Computed values

At the r2SCAN level, CsK2CuSi4 [Ama2] shows a net magnetic moment of 0.00 μB/atom.
According to r2SCAN, PtSr₂ [R3̄m] has a net magnetic moment of 0.00 μB/atom.
At the HSE06 level, TlGaS₂ (thallium gallium disulfide) [I4̄m2] shows a net magnetic moment of 0.00 μB/atom.
At the r2SCAN+rVV10 level, IrY₄I₅ [C2/m] (remark: the magnetic order is undecided) shows a net magnetic moment of 0.12 μB/atom.
According to B3LYP, Na3N [Pm-3m] has a net magnetic moment of 0.00 μB/atom.
At the r2SCAN level, Ba8CaTe3O18 [C2/c] shows a net magnetic moment of 0.00 μB/atom.
At the r2SCAN level, HfMgNaH₅ [R3m] shows a net magnetic moment of 0.00 μB/atom.
According to r2SCAN, TiFeRh2 [Fm-3m] has a net magnetic moment of 1.08 μB/atom.
According to r2SCAN, HfYF₇ [P2₁] has a net magnetic moment of 0.00 μB/atom.
According to vdW-DF3-opt2, ZnCdBi₂O₆ [R3] has a net magnetic moment of 0.00 μB/atom.
According to r2SCAN, Rh3InSnSb [P-6] has a net magnetic moment of 0.00 μB/atom.
According to PBEsol, Al₇Sc [Fm3̄m] has a net magnetic moment of 0.00 μB/atom.
At the rev-vdW-DF2 level, PtScTe4 [P-3m1] shows a net magnetic moment of 0.00 μB/atom.
At the r2SCAN level, LaNiCdH2 [P63/mmc] shows a net magnetic moment of 0.00 μB/atom.
According to r2SCAN, ZnRh₃Ac₂ [R3̄m] has a net magnetic moment of 0.00 μB/atom.
According to r2SCAN, Sr₂BaSiO [Imma] has a net magnetic moment of 0.00 μB/atom.
According to HSE06, NaK₂As [Cmcm] has a net magnetic moment of 0.00 μB/atom.
According to optB86b-vdW, chalcopyrite AlGaAs₂ has a net magnetic moment of 0.00 μB/atom.
According to r2SCAN, SrGaAlO4 [P1] has a net magnetic moment of 0.00 μB/atom.
According to PBEsol, AlPd₂Mg [Fm3̄m] has a net magnetic moment of 0.00 μB/atom.
At the r2SCAN+rVV10 level, YCaN₂H [R3m] shows a net magnetic moment of 0.00 μB/atom.
According to optB86b-vdW, Tl2TeO3 [C2] has a net magnetic moment of 0.00 μB/atom.
According to r2SCAN+rVV10, BaBeCl4 [C2/m] has a net magnetic moment of 0.00 μB/atom.
At the r2SCAN level, Sn₂LaLi [P2₁/m] shows a net magnetic moment of 0.00 μB/atom.
According to r2SCAN+rVV10, SrAs [R3̄m] has a net magnetic moment of 0.01 μB/atom.
According to r2SCAN, CsAu2Ga [R-3m] has a net magnetic moment of 0.00 μB/atom.
According to r2SCAN, Ag3HgAsO4 [P1] has a net magnetic moment of 0.00 μB/atom.
At the r2SCAN level, RuSiP [P21/c] shows a net magnetic moment of 0.00 μB/atom.
At the r2SCAN level, HgNa [Cmcm] shows a net magnetic moment of 0.00 μB/atom.
According to r2SCAN, InSb (indium antimonide) has a net magnetic moment of 0.00 μB/atom.
According to r2SCAN, GaCuSeS [I2₁2₁2₁] has a net magnetic moment of 0.00 μB/atom.
According to r2SCAN, PbMg₂P₂ [P3̄m1] has a net magnetic moment of 0.00 μB/atom.